cubic BaSrZrTiO6 (F-43m) by PBE+U (remark: doubtful) => hole mass (harmonic mean over directions) 1.239 m_e